Computed values

Sc6Rh5Ge(001) in Immm, film 13.7 angstroms in thickness; HSE03; calculated band gap: 0.00 eV
La3Pt2Cu4, (001) film, about 8 Å thick ({10-11} on the underlying hexagonal axes), with Ag for the outermost Cu; vdW-DF; calculated band gap: 0.00 eV